Crystal & Space group & System & Theory & Remark & d(Li–O) of the most stretched bond at mean linear strain ε = 4.5% [angstrom] & d(Li–O) of the most stretched bond at mean linear strain ε = 5% [angstrom] & d(Li–O) of the most stretched bond at mean linear strain ε = 5.5% [angstrom] & d(Li–O) of the most stretched bond at mean linear strain ε = 6% [angstrom] & d(Li–O) of the most stretched bond at mean linear strain ε = 7% [angstrom] & d(Li–O) of the most stretched bond at mean linear strain ε = 8% [angstrom] \\
\hline
LiNbO3 & R3c & LiNbO3-type structure, in hydrostatic tension & r²SCAN & past the first instability in r2SCAN & 2.370 & 2.431 & 2.489 & 2.552 & 2.692 & 2.852 \\